formula & symmetry & case & functional & remark & energy relative to the ferromagnetic start [meV per Co atom] \\
\hline
CoSr$_2$O$_3$Cl & P4/nmm, No. 129 & spins antiparallel between neighbouring (100) planes & r2SCAN+rVV10 & - & 0.96 \\
WCo2 & Fd-3m & no spin & TM & doubtful: it includes the strain energy of another functional's geometry & 1.94 \\
Nb2CoAl4 & Cm & no spin & DFT-LDA & doubtful: it includes the strain energy of another functional's geometry & -74.79 \\
Pd$_2$Co & C2/m, No. 12 & spins antiparallel between neighbouring (010) planes & PBEsol+SOC & doubtful: it includes the strain energy of another functional's geometry & 199.2 \\
Pt$_7$Co & Fm-3m, No. 225 & non-spin-polarized & DFT (PBEsol) & doubtful & 507.8 \\